DFT results

## Cd2SSe (Pmn21), (100) surface, 8.3 Å film
PET-OMAD-S (machine-learned potential) results
γ_surf: 0.33 J m-2

## ordered Mg₀.₅Cd₀.₅Te (P3m1), (112̄0)-oriented surface, 9.2 Å slab
CHGNet 0.3.0 (machine-learned potential) results
γ_surf: 0.14 J m-2

## GeMgO₃ (C2/m), (100)-oriented surface, 12.4 Å slab
MACE-MPA-0+D3(BJ) (machine-learned potential) results
γ_surf: 0.59 J m-2

## alpha-cristobalite SiO2 (P43212), B substituting for Si, 25% B
r2SCAN results
M_tot per cell: 1 μB
largest single-site spin moment (m_max): 0.231 μB

## AgNi (Pm3̄m), (110)-oriented surface, 12.7 Å slab
PBE results
remark: doubtful
spin polarisation near the Fermi level: -73.77 %

## ordered Sc₀.₆Al₀.₄N (Immm), (010)-oriented surface, 6.6 Å slab
PBEsol results
γ_surf: 1.21 J m-2

## AsGa₆P₅ (P3m1)
MS2 results
calculated largest eigenvalue gap in the neighborhood of the Fermi level: 1.571 eV
calculated energy gap between occupied and unoccupied states: 1.571 eV

## BiMn (P6₃/mmc), (112̄0)-oriented surface, 8.4 Å slab
WC results
total magnetic moment per atom: 1.80 μ_B/atom